DFT results

At the r²SCAN level, CoCdO2 [Pmc21] (spins ferromagnetic) shows a computed E_gap of 0.00 eV. At the HSE level, a free-standing 2D crystal of ScGe2SbS5 (+0.5% biaxial strain in its plane) shows a computed E_gap of 1.18 eV. At the r²SCAN level, WNbTa2C4 [R3m] (+1.5% shear strain between [1-100] and [11-20]) shows a computed E_gap of 0.00 eV. According to PBE0@PBE, Al2LuLaO6 [R32] (+2% biaxial strain in the (0001) plane) has a computed E_gap of 7.26 eV. At the PBE+D3(BJ) level, Mo2SSe2Te [P3m1] (+4.5% shear strain between [11-20] and [0001]) shows a computed E_gap of 0.43 eV. According to HSE, CuCsCl3 [C2221] (+0.5% biaxial strain in the (001) plane) has a computed E_gap of 0.72 eV. As measured, CuCsCl3 (hexagonal, P6122) has an optical gap of 2.2 eV (film, 298 K, direct, UV-Vis Tauc plot). At the GGA-PBEsol level, Ru4GeSi3 [R3] (-2.4% uniaxial strain along [0001]) shows a computed E_gap of 0.16 eV. According to HSEsol, Ti2Sn2SSe7 [P3m1] (remark: doubtful: the step to a band edge, which was taken from another method's bands, may not hold here) has a computed E_gap of 0.53 eV.